Computed values

[PBE0@PBE] PbGa2O4 (space group Cc), -1.5% biaxial strain parallel to (001): calculated smallest direct gap = 5.550 eV